First-principles data

Formula	Symmetry	System	Functional	Remark	Formation energy [eV]
Ti2S3	No. 163	point defect Va_S[0], Ti-rich limit, 40-atom supercell	HSE	doubtful: it includes the strain energy of another functional's geometry	1.01
AlGaIn4P6	No. 156	point defect Va_P[0] (site 2 of 6), relative to the pure elements, supercell of 48 atoms	HSE	doubtful: it includes the strain energy of another functional's geometry	2.71
Al2PAs	R-3m	neutral As-on-Al antisite (next to 6 As), 32-atom cell, from the pure elements	DFT-LDA	-	0.89
HfTaPd6	P63/mmc	neutral C interstitial, 32-atom cell, from the pure elements	GGA-PBEsol	-	2.18
TiSnS4	P3m1	neutral S interstitial, 36-atom cell, from the pure elements	r²SCAN+D3(BJ)	-	0.79
GaLa2Sb4	No. 115	point defect Va_La[0], relative to the pure elements, supercell of 28 atoms	PET-OMAD-S (machine-learned potential)	doubtful: it relaxed to a cell whose proportions differ from the given one's by over 8%	3.22
VHf3O8	No. 12	point defect H_i[0], relative to the pure elements, supercell of 36 atoms	r²SCAN	-	-0.21
ordered Hg0.75Zn0.25Se0.5Te0.5	No. 160	point defect Va_Zn[0], relative to the pure elements, supercell of 32 atoms	SevenNet-0+D3(BJ) (machine-learned potential)	-	1.09